Q: What does DFT (PBE) give for rhombohedral ordered Sc0.8In0.2N in R-3m ((0001) in-plane biaxial strain of -0.8%)?
A: The strain perpendicular to the (0001) plane is 0.369 %.

Task: estimate the DFT (PBEsol) result for rhombohedral WCu in R-3m ((0001) in-plane biaxial strain of -1.5%).
Answer: strain perpendicular to the (0001) plane 0.785 %